Simulation summary

1. V4Rh4Co(001) (I4/mmm), 7.3 Å film: optB88-vdW (remark: doubtful: it includes the strain energy of another functional's geometry) surface energy 2.84 J m-2
2. KLaGeSe4 (P2_1), neutral vacant Se site (VSe) (site 2 of 4), 28-atom cell: HSE06 calculated maximum gap around the Fermi energy 2.363 eV, calculated ε(lowest unoccupied) − ε(highest occupied) 2.363 eV
3. ZrCoNiZn (F-43m), neutral Ni on the Co site (NiCo), 32-atom cell: r2SCAN (remark: doubtful) maximum local spin moment 1.234 μ_B
4. ordered Cs0.5Rb0.5NaSe0.5S0.5 (Imm2): PBEsol effective mass of electrons 0.25 m_0
5. Cu2ZnBr4 (I-42m): PBEsol lowest q = 0 optical phonon frequency ν_opt (minus sign if imaginary) 53.26 cm^-1
6. TiPtTe4 (P-3m1): rev-vdW-DF2 electronic density of states near the Fermi level (within about 0.4 eV) 0.517 states/eV per atom
7. Al2B2N3As(010) (Cm), 4.0 Å film: HSE12s+SOC (remark: doubtful: this k-mesh is coarse for a metal) electron affinity χ 3.25 eV
8. SrTi2Nb2O6 (P4/mmm), neutral O vacancy (4-fold site), 33-atom cell, from the pure elements: SevenNet-0 (machine-learned potential) defect formation energy 5.51 eV